Computed values

[HSE] monoclinic ZrO2, Rh atom occupying a Zr lattice site, spin-polarized, total moment 1 μB at charge state -2 and 0 μB at charge state -3 (remark: one charge is never the lowest (negative U); such energies were too low in their lab check): vertical emission energy if radiative (electron capture at charge -2) = 0.42 eV, vertical photoionization energy (electron release from charge -3) = 2.21 eV
[HISS] 4H-SiC (space group P63mc), interstitial Fe, net spin 2 μB at charge +2 and 3 μB at charge +1, in a metastable form at charge +2 (remark: a lower electronic state was found; such values missed their lab check): vertical emission energy if radiative (electron capture at charge +2) = 2.72 eV, vertical photoionization energy (electron release from charge +1) = 3.65 eV, vertical photoionization energy (hole release from charge +2) = 0.96 eV
[DD-r2SCAN] monoclinic HfO2 (space group P21/c), Nb on Hf's site next to a vacancy of O, on the O site with 4 Hf neighbours at a mean 2.20 Å, net spin 1 μB at charge 0 and 2 μB at charge -1 (remark: such values missed their lab check): vertical emission energy if radiative (electron capture at charge 0) = 0.78 eV, vertical photoionization energy (electron release from charge -1) = 2.43 eV
[DD-r2SCAN] alpha-quartz SiO2 (space group P3221), interstitial Au, net spin 1 μB at charge +2 and 0 μB at charge +1 (remark: such values missed their lab check): vertical emission energy if radiative (electron capture at charge +2) = 7.14 eV, vertical photoionization energy (electron release from charge +1) = 9.55 eV, vertical emission energy if radiative (hole capture at charge +1) = 1.03 eV, vertical photoionization energy (hole release from charge +2) = 3.44 eV
[DD-r2SCAN] wurtzite GaN, Li atom occupying a Ga lattice site, spin-polarized, total moment 3 μB at charge state +1 and 2 μB at charge state 0 (remark: the same atoms are lower as another defect; the spin is unsure; such values missed their lab check): vertical emission energy if radiative (electron capture at charge +1) = 2.73 eV, vertical photoionization energy (hole release from charge +1) = 0.96 eV
[r²SCAN] zinc-blende SiGe, interstitial Zn atom, ordered-alloy cell, N↑ − N↓ equivalent to 1 μB with defect charge +1 and 0 μB with defect charge 0 (remark: such energies were too low in their lab check): vertical emission energy if radiative (electron capture at charge +1) = 0.50 eV, vertical photoionization energy (electron release from charge 0) = 0.54 eV, vertical emission energy if radiative (hole capture at charge 0) = 0.23 eV, vertical photoionization energy (hole release from charge +1) = 0.27 eV
[r²SCAN] monoclinic Ga2O3, Te atom occupying an O lattice site, at the O site with 3 Ga neighbors (average distance 1.91 Å), spin moment 1 μB in the +1 charge state and 0 μB in the 0 charge state (remark: one charge is never the lowest (negative U); such energies were too low in their lab check): vertical emission energy if radiative (electron capture at charge +1) = 0.67 eV, vertical photoionization energy (electron release from charge 0) = 2.53 eV
[HISS] α-Al2O3, Cd atom occupying an Al lattice site, spin-polarized, total moment 2 μB at charge state +1 and 1 μB at charge state 0 (remark: such values missed their lab check): vertical emission energy if radiative (electron capture at charge +1) = 7.25 eV, vertical photoionization energy (electron release from charge 0) = 9.21 eV, vertical emission energy if radiative (hole capture at charge 0) = 0.23 eV, vertical photoionization energy (hole release from charge +1) = 2.20 eV
[r²SCAN] 2H-AlN, Y–vacancy complex (Y_Al–V_Al), total magnetization (μB): 2 for q = +1, 3 for q = 0, metastable minimum for q = +1 (remark: the same atoms are lower as another defect; may be a broken-symmetry spin state; the spin is unsure; such energies were too low in their lab check): vertical emission energy if radiative (electron capture at charge +1) = 4.10 eV, vertical photoionization energy (hole release from charge +1) = 0.81 eV
[HISS] diamond cubic Si (space group Fd-3m), substitutional Au impurity, spin-polarized, total moment 1 μB at charge state 0 and 0 μB at charge state -1 (remark: the spin is unsure; a lower electronic state was found; such values missed their lab check): vertical emission energy if radiative (electron capture at charge 0) = 0.51 eV, vertical photoionization energy (electron release from charge -1) = 0.81 eV, vertical emission energy if radiative (hole capture at charge -1) = 0.61 eV, vertical photoionization energy (hole release from charge 0) = 0.91 eV
[HISS] β-Si3N4, Nb atom occupying a Si lattice site, spin-polarized, total moment 0 μB at charge state +1 and 1 μB at charge state 0 (remark: such values missed their lab check): vertical emission energy if radiative (electron capture at charge +1) = 2.98 eV, vertical photoionization energy (electron release from charge 0) = 4.53 eV, vertical emission energy if radiative (hole capture at charge 0) = 2.10 eV, vertical photoionization energy (hole release from charge +1) = 3.64 eV
[r²SCAN] zinc-blende GaAs (space group F-43m), Ni on Ga's site, net spin 3 μB at charge 0 and 2 μB at charge -1 (remark: such energies were too low in their lab check): vertical emission energy if radiative (electron capture at charge 0) = 0.58 eV, vertical photoionization energy (electron release from charge -1) = 0.82 eV, vertical emission energy if radiative (hole capture at charge -1) = 0.14 eV, vertical photoionization energy (hole release from charge 0) = 0.38 eV
[DD-r2SCAN] HfSiO4 (space group I41/amd), vacancy of Hf, net spin 1 μB at charge -1 and 0 μB at charge -2 (remark: one charge is never the lowest (negative U); such values missed their lab check): vertical emission energy if radiative (electron capture at charge -1) = 4.55 eV, vertical photoionization energy (electron release from charge -2) = 7.63 eV, vertical emission energy if radiative (hole capture at charge -2) = 0.95 eV, vertical photoionization energy (hole release from charge -1) = 4.03 eV
[HSE] ZnGaInO4 (space group P2/m), Sn–vacancy complex (Sn_Ga–V_O), cation-ordered cell, O site with 2 Ga + 2 Zn neighbours and average bond length 1.99 Å, M = 1 μB at charge +2, M = 0 μB at charge +1 (remark: one charge is never the lowest (negative U); the pair isn't bound at some charges; such energies were too low in their lab check): vertical emission energy if radiative (electron capture at charge +2) = 0.96 eV, vertical photoionization energy (electron release from charge +1) = 3.00 eV, vertical photoionization energy (hole release from charge +2) = 2.06 eV